Calculated properties

Q: What does HSE06 give for Hf$_{\mathrm{Ga}}$ in zinc-blende GaP in F$\bar{4}$3m, No. 216 (charge -1, spin 1, about C3v symmetry, nucleus: Ga with 4 P at 2.35 to 2.36 Å, 7.73 Å from the atom with the most spin, mean of 6 alike)?
A: The net spin on the atom (in its Voronoi cell) is 0.005 electrons, the net s spin on the atom (in its PAW sphere) is 0.001 electrons, the net p spin on the atom (in its PAW sphere) is 0.001 electrons and the net d spin on the atom (in its PAW sphere) is 0.001 electrons.

Q: What does PBE0-D3(BJ)//ωB97X-D3(BJ) give for the gas-phase dissociation MgCp(NHtBu) → MgCp + NHtBu (remark: not checked against measurements)?
A: The bond dissociation energy at 0 K is 3.11 eV.

Task: estimate the binary-encounter-Bethe (BEB) theory on G0W0 levels//ωB97X-D3(BJ) result for gaseous SiH(NMe2)2 (name: bis(dimethylamido)hydridosilicon) (remark: this method missed its lab check).
Answer: peak total electron-impact ionization cross section 21.3 Å²

Q: What does r2SCAN give for an O atom (bonded to 3 In; 2.93 Å from the defect) at an O vacancy holding two H (charge 0; as two H on metals; the missing O was bonded to 1 Ga and 3 Zn; nearest metals Zn at 1.9 Å, Zn at 2.0 Å, Zn at 2.5 Å, Ga at 3.2 Å and Zn at 3.3 Å) in amorphous In-Ga-Zn oxide (In:Ga:Zn = 2:1:3) (remark: not checked against measurements; a learned potential made the glass; with the core hole its sign may differ)?
A: The initial-state O 1s binding-energy shift (relative to its element's mean in the defect-free film) is -0.23 eV and the initial-state O 1s binding-energy shift (relative to the same atom without the defect) is 0.17 eV.

Task: estimate the r2SCAN-D4/SMD//B3LYP-D4 result for the oxidation of the Ge–Ge bond in the germanium cluster model Ge(OH)$_{3}$–GeH$_{3}$ by ClO⁻ in aqueous solution (oxidation in a single elementary step, 1 molar etchant, 3 more waters included explicitly) (remark: this method missed its lab check; the change with temperature is unreliable; only the oxidant's O transfer was searched, and its Cl transfer may be much faster; ωB97M-V's barriers for Ge and SiGe are far above those from measured etch rates).
Answer: log10 of the Eyring rate per bond in s⁻¹ (80 °C, 1 mol/L of etchant) 5.7

Task: estimate the G0W0@ωB97X-D3(BJ)//ωB97X-D3(BJ) result for gaseous BrNO (name: nitrosyl bromide) (remark: not checked against measurements).
Answer: binding energy of occupied level 5 (counted from the highest, with levels of like energy grouped) 22.4 eV, binding energy of occupied level 6 (counted from the highest, with levels of like energy grouped) 24.8 eV and binding energy of occupied level 7 (counted from the highest, with levels of like energy grouped) 39.2 eV

Q: What does HSE06 give for P on N's site next to a vacancy of N in wurtzite GaN in P63mc (net spin 1 μB at charge +2 and 0 μB at charge +1) (remark: one charge is never the lowest (negative U))?
A: The transition level above valence band (+2/+1) is 0.39 eV and the transition level below conduction band (+2/+1) is 2.82 eV.

Q: What does r2SCAN give for an In atom (bonded to 6 O at 2.10 to 2.21 Å) in amorphous indium gallium zinc oxide with an atomic ratio of In:Ga:Zn = 4:1:1 (pristine, quenched model 7) (remark: such values missed their lab check, which had only other elements; a learned potential made the glass)?
A: The quadrupole coupling C_Q of ¹¹⁵In is -102 MHz and the field-gradient asymmetry η is 0.57.